Calculated properties

r²SCAN+rVV10 with HSE06 band edges run on trigonal Ta2C(01-11) deposited on hexagonal K3As(10-10), lattice match 2 (remark: this method failed a lab check: a barrier's change between two metals on one substrate) finished: barrier height Φ_Bn = -0.224 eV, barrier height Φ_Bp = 0.953 eV
r²SCAN+rVV10 with HSE06 band edges run on Rh(001)/LaScO3(001) (orthorhombic perovskite structure) finished: barrier height Φ_Bn = 2.72 eV
r²SCAN with HSE06 band edges run on LaSi–AlGaAs2(110) interface (remark: this method failed a lab check: a barrier's change between two contacts on one III–V crystal; this method failed a lab check: a barrier's change between two nitrides or other such compounds on Si or Ge) finished: barrier height Φ_Bn = 1.09 eV, barrier height Φ_Bp = 0.654 eV
r²SCAN+rVV10 with HSE06 band edges run on monolayer α-In2Se3 (tetrahedral In down) on VTe2 (remark: this method failed a lab check: a barrier's change between two contacts, against spectra) finished: barrier height Φ_Bn = 0.865 eV, barrier height Φ_Bp = 0.673 eV
r²SCAN+rVV10 with HSE06 band edges run on tetragonal CoPt(001) deposited on trigonal Rb2PtC2(10-10) (remark: this method failed a lab check: a barrier's change between two metals on one substrate) finished: barrier height Φ_Bn = 1.44 eV, barrier height Φ_Bp = 0.0461 eV
r²SCAN+rVV10 with HSE06 band edges run on I41md NbAs(101) on C2/m MnPS3(001) (remark: this method failed a lab check: a barrier's change between two metals on one substrate) finished: barrier height Φ_Bn = 0.554 eV, barrier height Φ_Bp = 2.43 eV
r²SCAN+rVV10 with HSE06 band edges run on tetragonal ZrSiS(001) deposited on rhombohedral InSe(0001) (remark: this method failed a lab check: a barrier's change between two metals on one substrate) finished: barrier height Φ_Bn = 0.227 eV, barrier height Φ_Bp = 0.897 eV
r²SCAN+rVV10 with HSE06 band edges run on Rh(001)/Y2Si2O7(110) (thortveitite structure) finished: barrier height Φ_Bn = 2.86 eV
r²SCAN+rVV10 with HSE06 band edges run on AlB2-type YSi2(10-11) deposited on orthorhombic GeAsSe(001) (remark: this method failed a lab check: a barrier's change between two metals on one substrate) finished: barrier height Φ_Bn = 0.528 eV, barrier height Φ_Bp = 1.75 eV
r²SCAN+rVV10 with HSE06 band edges run on Fm-3m Rh(110) on P-4m2 Ga2AsP(100) [zincblende (110)] (remark: this method failed a lab check: a barrier's change between two metals on one substrate) finished: barrier height Φ_Bn = 0.958 eV, barrier height Φ_Bp = 0.802 eV
r²SCAN+rVV10 with HSE06 band edges run on Fm-3m Ag(100) on Ia-3 Mg3P2(110) (remark: this method failed a lab check: a barrier's change between two metals on one substrate) finished: barrier height Φ_Bn = 0.662 eV, barrier height Φ_Bp = 1.57 eV
r²SCAN with HSE06 band edges run on Sn–AlP(110) interface (remark: this method failed a lab check: a barrier's change between two contacts on one III–V crystal; this method failed a lab check: a barrier's change between two nitrides or other such compounds on Si or Ge) finished: barrier height Φ_Bn = 0.722 eV, barrier height Φ_Bp = 1.54 eV